First-principles data

orthorhombic ordered Si0.5Ge0.5 (#69), -0.5% (001) biaxial strain by GFN1-xTB (tight binding) -> theoretical electronic band gap 0.00 eV; vs experimental value: Si0.5Ge0.5 (alloy, amorphous): optical gap 1.45 eV (film, hydrogenated a-Si,Ge:H, about 50 at.% Ge, glow discharge, Tauc plot)
hexagonal BaNiO3 (barium nickel trioxide) (#186), +3% [11-20] uniaxial strain by HISS -> theoretical lowest direct band-gap energy E_dir 3.731 eV